In the lab, HgCd4S5 (phase not stated) shows a density of 5.492 g/cm³ (orthorhombic, calculated from X-ray cell). Calculations on HgCd₄S₅ [R3m] with r²SCAN+rVV10 yield a density of 5.35 g/cm³, an energy above competing phases of 12 meV/atom and a cohesive energy of 2.81 eV/atom. Calculations on Sc6C4O [C2/m] with r²SCAN yield a density of 3.57 g/cm³, an energy above competing phases of 47 meV/atom, a cohesive energy of 6.36 eV/atom and a states at Fermi level of 0.04 per eV per atom. With r²SCAN+D4, we obtain for LiH₂AsO₄ (lithium dihydrogen arsenate) [C2/c] a density of 3.69 g/cm³ and an energy above competing phases of 3 meV/atom. With r²SCAN, we obtain for Sr₃Al₁₀Si₂ [I4/mmm] a density of 3.02 g/cm³, an energy above competing phases of 38 meV/atom, a cohesive energy of 3.63 eV/atom and a states at Fermi level of 0.29 per eV per atom. With r²SCAN, we obtain for Hf₂Os₃Ga₂ [I4/mmm] a density of 16.02 g/cm³, an energy above competing phases of -3 meV/atom, a cohesive energy of 6.67 eV/atom and a states at Fermi level of 0.01 per eV per atom. Calculations on BaGa₂Te₄ [Cccm] with r²SCAN+rVV10 yield a density of 5.35 g/cm³, an energy above competing phases of -47 meV/atom and a cohesive energy of 3.55 eV/atom. With r²SCAN+rVV10, we obtain for Cs₃Sc₇S₁₂ [P31m] a density of 3.54 g/cm³, an energy above competing phases of 62 meV/atom and a cohesive energy of 5.21 eV/atom. Calculations on Sr₃Al₂O₆ (tristrontium aluminate) [I4/mmm] with r²SCAN yield a density of 4.83 g/cm³, an energy above competing phases of 43 meV/atom and a cohesive energy of 5.86 eV/atom. With r²SCAN+rVV10, we obtain for Ca₅Bi₃ [P6₃/mcm] a density of 5.36 g/cm³, an energy above competing phases of 11 meV/atom, a cohesive energy of 3.38 eV/atom and a states at Fermi level of 0.10 per eV per atom. Experimentally, BaBiO3 (orthorhombic) has a density of 7.88 g/cm³. With r²SCAN, we obtain for BaBiO3 [Pm] a density of 7.89 g/cm³, a cohesive energy of 4.55 eV/atom and a states at Fermi level of 0.04 per eV per atom. Calculations on FeO(ClO4) [C2/c] with r²SCAN+U+rVV10 yield a density of 3.16 g/cm³ and an energy above competing phases of 162 meV/atom. Calculations on B2 LuIr [Pm3̄m] with r²SCAN yield a density of 16.35 g/cm³, an energy above competing phases of -89 meV/atom, a cohesive energy of 6.69 eV/atom and a states at Fermi level of 0.32 per eV per atom. Calculations on Ba₃La₇Cr₇Ti₃O₃₀ [P1] with r²SCAN+U yield a density of 6.53 g/cm³ and an energy above competing phases of 8 meV/atom. With r²SCAN+rVV10, we obtain for AgCuMgSiTe₄ [I4̄] a density of 5.25 g/cm³, an energy above competing phases of 28 meV/atom and a cohesive energy of 3.30 eV/atom. With r²SCAN+rVV10, we obtain for Ba₃NiP₂ [Pnma] a density of 5.24 g/cm³, an energy above competing phases of 101 meV/atom and a cohesive energy of 4.06 eV/atom. Calculations on In₉Se₈ [P6̄m2] with r²SCAN+rVV10 yield a density of 5.06 g/cm³, an energy above competing phases of 81 meV/atom, a cohesive energy of 3.21 eV/atom and a states at Fermi level of 0.25 per eV per atom. Calculations on TaNbSi [Pnma] with r²SCAN yield a density of 10.24 g/cm³, an energy above competing phases of 57 meV/atom, a cohesive energy of 6.95 eV/atom and a states at Fermi level of 0.34 per eV per atom. Calculations on In(HF)(HF₂)F₂ [P1̄] with optB86b-vdW yield a density of 3.56 g/cm³ and an energy above competing phases of 33 meV/atom. With r²SCAN+D4, we obtain for YbGe₂As₂ [R3̄m] a density of 7.12 g/cm³, an energy above competing phases of 111 meV/atom and a states at Fermi level of 0.13 per eV per atom. With r²SCAN, we obtain for Mn₄Co₄Rh₄SnSb₃ [P4mm] a density of 9.71 g/cm³, an energy above competing phases of 38 meV/atom, a cohesive energy of 4.38 eV/atom and a states at Fermi level of 0.21 per eV per atom. Calculations on KGe₃Si₂ [C2/m] with r²SCAN yield a density of 3.97 g/cm³, an energy above competing phases of 98 meV/atom, a cohesive energy of 3.64 eV/atom and a states at Fermi level of 0.17 per eV per atom. Calculations on Zr2Fe3Al [P63/mmc] with r²SCAN yield a density of 6.83 g/cm³, an energy above competing phases of -8 meV/atom, a cohesive energy of 5.14 eV/atom and a states at Fermi level of 0.57 per eV per atom. Calculations on Y₂Zn₆Th₂O₆S₇ [P4̄m2] with r²SCAN yield a density of 5.33 g/cm³, an energy above competing phases of 42 meV/atom and a cohesive energy of 5.21 eV/atom. With r²SCAN, we obtain for Ti2Ni4Pd5Zn [P4/mmm] a density of 9.73 g/cm³, an energy above competing phases of 59 meV/atom, a cohesive energy of 4.60 eV/atom and a states at Fermi level of 0.61 per eV per atom. Calculations on CuMg23Cd7InO32 [Cm] with r²SCANh yield a density of 4.13 g/cm³. Calculations on La12Cu11MnO36 [P-1] with HSE yield a density of 7.23 g/cm³ and an energy above competing phases of 72 meV/atom. When BaAl2O4 (P63) is measured, the density is 3.99 g/cm³. With r²SCAN+rVV10, we obtain for BaAl2O4 [P6322] a density of 4.11 g/cm³, an energy above competing phases of -13 meV/atom and a cohesive energy of 6.38 eV/atom. With r²SCAN, we obtain for TaSbO5 [P21/c] a density of 7.72 g/cm³, an energy above competing phases of 16 meV/atom and a cohesive energy of 5.78 eV/atom. With r²SCAN, we obtain for CaPd₂Ga₂ [Fddd] a density of 6.61 g/cm³, an energy above competing phases of 40 meV/atom, a cohesive energy of 3.93 eV/atom and a states at Fermi level of 0.35 per eV per atom. With r²SCAN+rVV10, we obtain for ThSb₃N [P2₁/m] a density of 7.75 g/cm³, an energy above competing phases of 84 meV/atom, a cohesive energy of 4.72 eV/atom and a states at Fermi level of 0.15 per eV per atom. Experiment gives Na2GeO3 (Cmc21) a density of 3.31 g/cm³ (295 K). Calculations on Na₂GeO₃ (sodium germanate) [Cmc2₁] with r²SCAN yield a density of 3.37 g/cm³, an energy above competing phases of -57 meV/atom and a cohesive energy of 4.36 eV/atom. Calculations on Ca₄As₂O [Pnma] with r²SCAN+rVV10 yield a density of 2.78 g/cm³, an energy above competing phases of 155 meV/atom and a cohesive energy of 4.38 eV/atom.